DFT results

| crystal | space group | functional | thermal expansion along c at 300 K by a learned potential [10⁻⁶/K] | lab value |
|---|---|---|---|---|
| Y₃MgO | Pm3̄m, No. 221 | PET-OMat, quasi-harmonic to first order, on a structure that the potential relaxed and DFT didn't | 12.1 | - |
| NaLa₃O₄ | Pm3̄m, No. 221 | a learned potential, quasi-harmonic to first order, on a structure that the potential relaxed and DFT didn't | 9.1 | - |
| BeB₂C₂ | Pmc2₁, No. 26 | a learned potential, quasi-harmonic to first order, on a structure that the potential relaxed and DFT didn't | 9.3 | - |
| MgNiN | P4₂/mmc, No. 131 | a learned potential, quasi-harmonic to first order, on a structure that the potential relaxed and DFT didn't | 17.0 | - |
| Zr3IrTe3 | P63/m | a learned potential, quasi-harmonic to first order, on a structure that the potential relaxed and DFT didn't | 15.0 | - |
| Mn₃BN | Cmcm, No. 63 | a learned potential, quasi-harmonic to first order, on a structure that the potential relaxed and DFT didn't | 8.4 | - |
| monticellite (CaMgSiO₄) | Pnma, No. 62 | a learned potential, quasi-harmonic to first order, on a structure that the potential relaxed and DFT didn't | 10.8 | linear thermal expansion coefficient = 12.8 10⁻⁶/K (monticellite, 273 to 1473 K) |
| Cu4AsP | P4/mmm | a learned potential, quasi-harmonic to first order, on a structure that the potential relaxed and DFT didn't | 8.8 | - |
| VAlB₄ | Immm, No. 71 | a learned potential, quasi-harmonic to first order, on a structure that the potential relaxed and DFT didn't | 12.5 | - |
| LiNi2CrO4 | I4/mmm | a learned potential, quasi-harmonic to first order, on a structure that the potential relaxed and DFT didn't | 14.3 | - |
| TaNbSn | Cmcm, No. 63 | a learned potential, quasi-harmonic to first order, on a structure that the potential relaxed and DFT didn't | 7.0 | - |
| Ba₂CoTeO₆ | Fm3̄m, No. 225 | a learned potential, quasi-harmonic to first order, on a structure that the potential relaxed and DFT didn't | 10.3 | - |
| BaCd₄As₁₂ | Im3̄, No. 204 | a learned potential, quasi-harmonic to first order, on a structure that the potential relaxed and DFT didn't | 12.6 | - |
| LuPdAs | P-62m | a learned potential, quasi-harmonic to first order, on a structure that the potential relaxed and DFT didn't | 9.9 | - |
| Ca3Mg4Ir3 | Im-3m | a learned potential, quasi-harmonic to first order, on a structure that the potential relaxed and DFT didn't | 11.4 | - |
| Tb₂Rh₃In | R3̄m, No. 166 | a learned potential, quasi-harmonic to first order, on a structure that the potential relaxed and DFT didn't | 15.5 | - |
| RbSr2LuSi2O8 | P-3 | a learned potential, quasi-harmonic to first order, on a structure that the potential relaxed and DFT didn't | 13.8 | - |
| CeCo₂B₆ | Immm, No. 71 | a learned potential, quasi-harmonic to first order, on a structure that the potential relaxed and DFT didn't | 4.0 | - |
| DyHg | Pm3̄m, No. 221 | PET-OMat, quasi-harmonic to first order, on a structure that the potential relaxed and DFT didn't | 15.7 | - |
| CaSnN2 | Pna21 | a learned potential, quasi-harmonic to first order, on a structure that the potential relaxed and DFT didn't | 6.8 | - |
| anti-Th3P4-type La₄Bi₃ | - | a learned potential, quasi-harmonic to first order, on a structure that the potential relaxed and DFT didn't | 11.1 | - |
| Ce₃TiBi₅ | P6₃/mcm, No. 193 | a learned potential, quasi-harmonic to first order, on a structure that the potential relaxed and DFT didn't | 17.7 | - |
| CaIr₂SiP | I4mm, No. 107 | a learned potential, quasi-harmonic to first order, on a structure that the potential relaxed and DFT didn't | 11.8 | - |
| Mg₂TiIr₅B₂ | P4/mbm, No. 127 | a learned potential, quasi-harmonic to first order, on a structure that the potential relaxed and DFT didn't | 7.1 | - |
| V₁₃OsSb₂ | Fm3̄, No. 202 | a learned potential, quasi-harmonic to first order, on a structure that the potential relaxed and DFT didn't | 8.0 | - |
| CsLa2CuSe4 | Cmcm | a learned potential, quasi-harmonic to first order, on a structure that the potential relaxed and DFT didn't | 17.3 | - |
| MgPd₆BBi | F4̄3m, No. 216 | a learned potential, quasi-harmonic to first order, on a structure that the potential relaxed and DFT didn't | 12.1 | - |
| skutterudite LaOs₄P₁₂ | - | a learned potential, quasi-harmonic to first order, on a structure that the potential relaxed and DFT didn't | 5.6 | - |
| HoCoPd₆ | Fm3̄m, No. 225 | a learned potential, quasi-harmonic to first order, on a structure that the potential relaxed and DFT didn't | 12.6 | - |
| Cu₂As | Fm3̄m, No. 225 | a learned potential, quasi-harmonic to first order, on a structure that the potential relaxed and DFT didn't | 15.6 | - |
| Mg₂Ir₅SiB₂ | P4/mbm, No. 127 | a learned potential, quasi-harmonic to first order, on a structure that the potential relaxed and DFT didn't | 8.2 | - |
| Pt₂AlTaO₈ | Imm2, No. 44 | a learned potential, quasi-harmonic to first order, on a structure that the potential relaxed and DFT didn't | 2.7 | - |